DFT results

| compound | symmetry | method | average DOS within approximately ±0.4 eV of the Fermi level [states/eV per atom] |
|---|---|---|---|
| tetragonal bismuth (Bi) | No. 129 | DFT-PBEsol | 0.569 |